HfSSe/MoSeTe bilayer; r²SCAN+rVV10 with HSE06 band edges (remark: unreliable, as it has next to no gap); Ec(HfSSe) - Ec(MoSeTe): -1.28 eV
PtS2 on MoSeS; r²SCAN+rVV10 with HSE06 band edges; Ec(PtS2) - Ec(MoSeS): 0.0876 eV